DFT results

Ni4 O9 Ta2 (space group No. 165) by r2SCAN+U -> mean free path at which the normalized cumulative κph reaches 0.5 at 600 K in r²SCAN+U BTE calculations 35.2 nm, four-phonon contribution to the total scattering rate of heat-carrying phonons at 600 K (BTE, r2SCAN+U) 8.0 %